DFT (PBE) predicts that orthorhombic CeNiSn in Pnma, no. 62 has a maximum local moment m_max of 0.48 μB, a magnetisation μ0M of 0.00 T, a magnitude of the spin polarization at the Fermi level of 0.0 % and a magnetic energy difference ΔE = E_other − EFM (lowest-energy other order) of -8 meV per magnetic atom.

DFT (r2SCAN) gives GdGaMoO6 in P21 a maximum local moment m_max of 6.85 μB, a magnetisation μ0M of 0.00 T and a magnetic energy difference ΔE = E_other − EFM (lowest-energy other order) of -1 meV per magnetic atom.

DFT (r2SCAN) predicts that CoMnS2 in Pmn21 has a maximum local moment m_max of 4.06 μB, a magnetisation μ0M of 0.00 T and a magnetic energy difference ΔE = E_other − EFM (lowest-energy other order) of -230 meV per magnetic atom.

DFT (r2SCAN) predicts that rhombohedral F₆FeRu in R3̄, no. 148 has a maximum local moment m_max of 3.90 μB, a magnetisation μ0M of 0.00 T and a magnetic energy difference ΔE = E_other − EFM (lowest-energy other order) of -6 meV per magnetic atom.

DFT (r2SCAN) gives orthorhombic Li₂Mn₂O₁₂S₃ in Fmm2, no. 42 a maximum local moment m_max of 4.18 μB, a magnetisation μ0M of 0.00 T and a magnetic energy difference ΔE = E_other − EFM (lowest-energy other order) of -7 meV per magnetic atom.

DFT (PBE) predicts that tetragonal B₄EuNi₂Ru₂ in P4₂mc, no. 105 has a maximum local moment m_max of 6.46 μB, a magnetisation μ0M of 0.00 T, a magnitude of the spin polarization at the Fermi level of 0.0 % and a magnetic energy difference ΔE = E_other − EFM (lowest-energy other order) of -1 meV per magnetic atom.

DFT (r2SCAN) predicts that tetragonal KO₆Os₂ in P4/mmm, no. 123 (remark: the magnetic order is undecided) has a maximum local moment m_max of 0.21 μB, a magnetisation μ0M of 0.00 T, a magnitude of the spin polarization at the Fermi level of 0.0 % and a magnetic energy difference ΔE = E_other − EFM (lowest-energy other order) of -3 meV per magnetic atom.

DFT (r2SCAN) predicts that MgFe3C in R-3m has a maximum local moment m_max of 2.40 μB, a magnetisation μ0M of 0.00 T, a magnitude of the spin polarization at the Fermi level of 0.0 % and a magnetic energy difference ΔE = E_other − EFM (lowest-energy other order) of -72 meV per magnetic atom.

DFT (r2SCAN) gives triclinic Ag₂F₁₁Li₄ in P1, no. 1 a maximum local moment m_max of 0.39 μB, a magnetisation μ0M of 0.00 T and a magnetic energy difference ΔE = E_other − EFM (lowest-energy other order) of -2.2 meV per magnetic atom.

DFT (r2SCAN) predicts that cubic FeH₂MgNi₆ in Fm3̄m, no. 225 has a maximum local moment m_max of 3.41 μB, a magnetisation μ0M of 0.69 T, a magnitude of the spin polarization at the Fermi level of 76 % and a magnetic energy difference ΔE = E_other − EFM (lowest-energy other order) of 107.2 meV per magnetic atom.

r2SCAN+U predicts that monoclinic AgCrO₄ in C2/c, no. 15 has a maximum local moment m_max of 0.27 μB, a magnetisation μ0M of 0.00 T and a magnetic energy difference ΔE = E_other − EFM (lowest-energy other order) of -17 meV per magnetic atom.

r2SCAN+U gives Cs2FeO4 in Pnma (remark: the magnetic order is undecided) a maximum local moment m_max of 1.43 μB, a magnetisation μ0M of 0.00 T and a magnetic energy difference ΔE = E_other − EFM (lowest-energy other order) of 0.0 meV per magnetic atom.

r2SCAN+U predicts that tetragonal F₆NbV in I4/mmm, no. 139 has a maximum local moment m_max of 2.19 μB, a magnetisation μ0M of 0.00 T and a magnetic energy difference ΔE = E_other − EFM (lowest-energy other order) of -29 meV per magnetic atom.

DFT (r2SCAN) predicts that orthorhombic Ca₁₁La₇Os₂ in Amm2, no. 38 has a maximum local moment m_max of 0.65 μB, a magnetisation μ0M of 0.00 T, a magnitude of the spin polarization at the Fermi level of 0.0 % and a magnetic energy difference ΔE = E_other − EFM (lowest-energy other order) of -64 meV per magnetic atom.

r2SCAN+U gives Li4CoFe3O8 in Pm a maximum local moment m_max of 3.72 μB, a magnetisation μ0M of 0.07 T and a magnetic energy difference ΔE = E_other − EFM (lowest-energy other order) of -230 meV per magnetic atom.

DFT (r2SCAN) gives tetragonal Mn₄O₅ in I4/m, no. 87 a maximum local moment m_max of 3.56 μB, a magnetisation μ0M of 0.00 T, a magnitude of the spin polarization at the Fermi level of 0.0 % and a magnetic energy difference ΔE = E_other − EFM (lowest-energy other order) of -32 meV per magnetic atom.